Calculated properties

Formula; Space group; Case; Theory; Lattice thermal conductivity along the c axis at 300 K (BTE, HSE06) [W/m-K]
MgB2N2; R-3m; temperature: 300, grain: 20; DFT-HSE06; 57.65
Pd2Al2O7; C2/m; temperature: 300; DFT-HSE06; 24.10